1. AlB2-type LuB2 [P6/mmm]: rev-vdW-DF2 near-Fermi-level density of states (DOS, window half-width ≈ 0.2 eV) 0.293 states/eV per atom, average v_F 6.762 10⁵ m/s
2. tetragonal LaBC [I4mm]: GGA-PBEsol near-Fermi-level density of states (DOS, window half-width ≈ 0.2 eV) 0.564 states/eV per atom, average v_F 3.124 10⁵ m/s
3. B2 YAu [Pm-3m], (110) surface, 12.7 Å film: revPBE near-Fermi-level density of states (DOS, window half-width ≈ 0.2 eV) 0.725 states/eV per atom
4. orthorhombic AlRhCo2 [Pmmm], (110) surface, 4.2 Å film: DFT-LDA near-Fermi-level density of states (DOS, window half-width ≈ 0.2 eV) 1.065 states/eV per atom, spin polarisation of the electronic states near the Fermi level -53.25 %, largest single-site spin moment (m_max) 1.495 Bohr magnetons
5. rhombohedral WTi3C4 [R-3m], (11-20) surface, 4.6 Å film: GGA-PBEsol near-Fermi-level density of states (DOS, window half-width ≈ 0.2 eV) 0.534 states/eV per atom
6. rhombohedral NbSTe [R3m]: DFT-LDA near-Fermi-level density of states (DOS, window half-width ≈ 0.2 eV) 1.054 states/eV per atom, average v_F 2.093 10⁵ m/s
7. hcp Ir [P63/mmc], (10-10) surface, 9.5 Å film: r²SCAN+rVV10 near-Fermi-level density of states (DOS, window half-width ≈ 0.2 eV) 1.142 states/eV per atom
8. trigonal ZrAlN2 [P-3m1], (10-10) surface, 7.8 Å film: BLYP near-Fermi-level density of states (DOS, window half-width ≈ 0.2 eV) 0.283 states/eV per atom